r²SCAN gives Sc on Ga's site in β-Ga2O3 (C2/m) (in its lowest form at each charge) (remark: not checked against measurements) a P_min (q = 0), lowest principal value of the elastic dipole tensor Pij (P > 0 for expansion) of 6.1 eV, a middle principal value of the elastic dipole tensor Pij at q = 0 (positive = expands the crystal) of 7.0 eV and a maximum eigenvalue of the elastic dipole tensor Pij for q = 0 (positive = expansive) of 7.7 eV. r²SCAN predicts that the point defect Pt_{i} in low quartz (silica) (global-minimum configuration found for each charge state) (remark: the supercell may bias an open shell's anisotropy; not checked against measurements) has a lowest eigenvalue of the elastic dipole tensor in charge state +1, with the Fermi level at the VBM (positive for lattice expansion) of 2.0 eV, an elastic dipole tensor, middle principal component, q = +1, EF at VBM, positive if the defect expands the lattice of 3.3 eV and a P_max(q = +1, EF = E_VBM), largest eigenvalue of the elastic dipole tensor (positive = expansion) of 6.3 eV. r²SCAN gives the V_{O}-W_{Hf} complex in monoclinic hafnium oxide (P2_1/c) (global-minimum configuration found for each charge state) (remark: the supercell may bias an open shell's anisotropy; not checked against measurements) a P_min (q = 0), lowest principal value of the elastic dipole tensor Pij (P > 0 for expansion) of -6.7 eV, a middle principal value of the elastic dipole tensor Pij at q = 0 (positive = expands the crystal) of -4.6 eV and a maximum eigenvalue of the elastic dipole tensor Pij for q = 0 (positive = expansive) of -3.9 eV. DD-r2SCAN predicts that the point defect Au_{i} in gallium nitride (GaN) (global-minimum configuration found for each charge state) (remark: not checked against measurements) has a lowest eigenvalue of the elastic dipole tensor in charge state +2, with the Fermi level at the VBM (positive for lattice expansion) of 28.0 eV, an elastic dipole tensor, middle principal component, q = +2, EF at VBM, positive if the defect expands the lattice of 29.6 eV and a P_max(q = +2, EF = E_VBM), largest eigenvalue of the elastic dipole tensor (positive = expansion) of 38.0 eV. HSE06 predicts that the point defect Ta_{Si} in 4H-silicon carbide (global-minimum configuration found for each charge state) (remark: not checked against measurements) has a lowest eigenvalue of the elastic dipole tensor in charge state +1, with the Fermi level at the VBM (positive for lattice expansion) of 4.0 eV, an elastic dipole tensor, middle principal component, q = +1, EF at VBM, positive if the defect expands the lattice of 13.7 eV and a P_max(q = +1, EF = E_VBM), largest eigenvalue of the elastic dipole tensor (positive = expansion) of 13.7 eV. DD-r2SCAN gives the point defect Be_{Al} in α-alumina (global-minimum configuration found for each charge state) (remark: the supercell may bias an open shell's anisotropy; not checked against measurements) a P_min (q = 0), lowest principal value of the elastic dipole tensor Pij (P > 0 for expansion) of -2.2 eV, a middle principal value of the elastic dipole tensor Pij at q = 0 (positive = expands the crystal) of -1.4 eV and a maximum eigenvalue of the elastic dipole tensor Pij for q = 0 (positive = expansive) of 6.1 eV. HSE06 predicts that N on C's site next to interstitial C in C (Fd-3m) (in its lowest form at each charge) has a lowest eigenvalue of the elastic dipole tensor in charge state +1, with the Fermi level at the VBM (positive for lattice expansion) of 8.3 eV, an elastic dipole tensor, middle principal component, q = +1, EF at VBM, positive if the defect expands the lattice of 20.5 eV and a P_max(q = +1, EF = E_VBM), largest eigenvalue of the elastic dipole tensor (positive = expansion) of 56.0 eV. r²SCAN predicts that Cl on O's site next to N on O's site in monoclinic ZrO2 (P21/c) (in its lowest form at each charge) (remark: the supercell may bias an open shell's anisotropy; unreliable, as a carrier is only weakly bound; not checked against measurements) has a lowest eigenvalue of the elastic dipole tensor in charge state -1, with the Fermi level at the VBM (positive for lattice expansion) of 1.2 eV, an elastic dipole tensor, middle principal component, q = -1, EF at VBM, positive if the defect expands the lattice of 9.2 eV and a P_max(q = -1, EF = E_VBM), largest eigenvalue of the elastic dipole tensor (positive = expansion) of 21.5 eV. HSE06 predicts that the V_{O}-V_{Be} complex in wurtzite beryllium oxide (P6_3mc) (global-minimum configuration found for each charge state) (remark: not checked against measurements) has a lowest eigenvalue of the elastic dipole tensor in charge state -2, with the Fermi level at the VBM (positive for lattice expansion) of -3.8 eV, an elastic dipole tensor, middle principal component, q = -2, EF at VBM, positive if the defect expands the lattice of 7.1 eV and a P_max(q = -2, EF = E_VBM), largest eigenvalue of the elastic dipole tensor (positive = expansion) of 7.1 eV. HSE06 gives Zn on In's site in InGaZnO4 (P2/m) (with its cations ordered, in its lowest form at each charge) (remark: the supercell may bias an open shell's anisotropy; not checked against measurements) a lowest eigenvalue of the elastic dipole tensor in charge state +1, with the Fermi level at the VBM (positive for lattice expansion) of -7.5 eV, an elastic dipole tensor, middle principal component, q = +1, EF at VBM, positive if the defect expands the lattice of -2.6 eV and a P_max(q = +1, EF = E_VBM), largest eigenvalue of the elastic dipole tensor (positive = expansion) of 2.2 eV. DD-r2SCAN gives the V_{O}-Al_{Zr} complex in HZO (HfZrO4) (Pc) (alloy with ordered site occupancies, energetically preferred defect structure taken separately for each charge) (remark: not checked against measurements) a lowest eigenvalue of the elastic dipole tensor in charge state +1, with the Fermi level at the VBM (positive for lattice expansion) of -8.5 eV, an elastic dipole tensor, middle principal component, q = +1, EF at VBM, positive if the defect expands the lattice of -1.1 eV and a P_max(q = +1, EF = E_VBM), largest eigenvalue of the elastic dipole tensor (positive = expansion) of 5.4 eV. DD-r2SCAN gives the point defect V_{Al} in aluminum nitride (AlN) (global-minimum configuration found for each charge state) (remark: not checked against measurements) a lowest eigenvalue of the elastic dipole tensor in charge state -1, with the Fermi level at the VBM (positive for lattice expansion) of -2.6 eV, an elastic dipole tensor, middle principal component, q = -1, EF at VBM, positive if the defect expands the lattice of 8.8 eV and a P_max(q = -1, EF = E_VBM), largest eigenvalue of the elastic dipole tensor (positive = expansion) of 12.2 eV.